Simulation summary

TASK predicts that a Se vacancy with added N near the interface of amorphous HfO2 on monolayer WSe2 (1.6 Å into the monolayer WSe2 from interface 1) (remark: one site in one model; the same calculation in HSE06 missed its lab check) has a thermodynamic charge transition level ε(0/-1) relative to the valence band maximum of monolayer WSe2 of 0.31 eV. r2SCAN+rVV10 gives an O dangling bond (backed by one Al) near the interface of amorphous Al2O3 on monolayer WSe2 (1.0 Å into the amorphous Al2O3 from interface 2) (remark: one site in one model; one charge is only metastable; a nearby site is lower; a lower state of another sort isn't counted; the defect moves or rebonds away from this site; the same calculation in HSE06 missed its lab check) a thermodynamic charge transition level ε(0/-1) relative to the valence band maximum of monolayer WSe2 of -0.63 eV.